{"compound": "a regular Hf-O bond near the interface of HfO2 on GaAs(110)", "system": "1.8 Å into the amorphous HfO2 from interface 1, the upper (110) face of GaAs against HfO2, total charge 0, reaction: Hf-O + H2 → Hf-H + H-O", "method": "HSE", "remark": "one path at one site in one model; not checked against measurements", "energy of the transition state relative to the neutral site alone and H2 in the gas [eV]": 1.64}
{"compound": "ordinary Hf–O bond near the interface between the HfO2 film and the In-terminated InAs(001) surface", "system": "3.2 Å into the amorphous HfO2 from interface 1, the upper cation-terminated (001) face of InAs against HfO2, total charge 0, reaction: among the atoms of Hf-O + H2, a step that breaks In-O, In-O, O-Hf, O-Hf, Hf-O and H-H and forms In-O, In-H, O-Hf, O-H, O-Hf, Hf-O and Hf-O", "method": "HSE", "remark": "one path at one site in one model; a more direct path may be much lower; not checked against measurements", "energy of the transition state relative to the neutral site alone and H2 in the gas [eV]": 1.28}